Calculated properties

In2Pt [Fm-3m], Co_Pt center, 1/8 substitution | HSE06 | energy of substitution: 2.8 eV
Ga3Pt4SiY2 [C222], In_Ga center (4-fold site), 1/9 substitution | PET-OMAD-S (machine-learned potential) | energy of substitution: 1.0 eV
Ba2CdF2Se2 [P-4m2], O_F center (site 1 of 2), 1/8 substitution | SevenNet-0 (machine-learned potential) | energy of substitution: 2.8 eV
Ba3LaTe4 [Cmmm], K_Ba center (site 1 of 2), 1/12 substitution | PBEsol | energy of substitution: 0.9 eV
tetragonal CuO2Sr, Y_Sr center, 1/8 substitution | PBEsol | energy of substitution: -2.6 eV
disilicon dinitride oxide [Cmc21], In_Si center, 1/16 substitution | PBEsol | energy of substitution: 6.1 eV
Fe2Ga3PtU3 [P3], Cu_Fe center (next to 6 Ga and 3 U), 1/6 substitution | r²SCAN (remark: doubtful: it includes the strain energy of another functional's geometry) | energy of substitution: -0.3 eV
MoW2O8 [Amm2], Nb substituting for W (7-fold site), 1 in 6 | SOGGA11 | energy of substitution: -2.1 eV
SnTe4Ti [I-4], Se_Te center, 1/32 substitution | rev-vdW-DF2 | energy of substitution: -0.5 eV
Cu2HfSn4Zr [P4mm], Y_Zr center, 1/4 substitution | SOGGA | energy of substitution: -0.4 eV
In2Ga4PAs5 [P3m1], Ge substituting for In (next to 1 As and 3 P), 1 in 8 | GAM (remark: doubtful) | energy of substitution: 0.7 eV
PtNi3Cu2Al4 [P3m1], Cd substituting for Al (next to 3 Al, 2 Ni and 3 Pt), 1 in 16 | PET-MAD-S 1.6 (machine-learned potential) | energy of substitution: 1.6 eV
Sc6SbSe5 [C2/m], Te substituting for Se (site 1 of 3), 1 in 20 | LDA (remark: doubtful: it includes the strain energy of another functional's geometry) | energy of substitution: 1.2 eV
Pb4S2SeTe [P-1], As substituting for Te, 1 in 4 | PET-MAD-S 1.6 (machine-learned potential) | energy of substitution: 0.8 eV
PtS3Se5Sn3 [P3m1], Zr_Pt center, 1/4 substitution | PET-OMat-S (machine-learned potential) (remark: doubtful: it includes the strain energy of another functional's geometry) | energy of substitution: -2.5 eV
Br2Cl4PtTl2 [I4/mmm], Bi_Pt center, 1/4 substitution | WC (remark: doubtful: it includes the strain energy of another functional's geometry) | energy of substitution: -0.5 eV
HfSnZr [P4/nmm], Ga_Sn center, 1/8 substitution | r²SCAN | energy of substitution: 0.1 eV
InGa3PAs3 [P3m1], S substituting for P, 1 in 4 | HSE06 | energy of substitution: 0.5 eV
Cu2In2Pd2TiZr [P-4m2], Ge_In center (14-fold site), 1/8 substitution | r²SCAN | energy of substitution: 0.3 eV
β-CuPd, Pt_Cu center, 1/16 substitution | PET-OMat-S (machine-learned potential) | energy of substitution: 0.5 eV
BrPZn2 [P-4m2], S_Br center, 1/8 substitution | HSE06 (remark: doubtful: it includes the strain energy of another functional's geometry) | energy of substitution: 1.2 eV
BaGa4O7 [C2/c], S substituting for O (site 3 of 4), 1 in 14 | HSE06 (remark: doubtful: it includes the strain energy of another functional's geometry) | energy of substitution: 2.2 eV
TaTe4 [C2/c], Rh substituting for Ta, 1 in 6 | r2SCAN-L (remark: doubtful: it includes the strain energy of another functional's geometry) | energy of substitution: 2.0 eV
BaInSb [Pnma], Ge_Sb center, 1/8 substitution | PBEsol | energy of substitution: 0.8 eV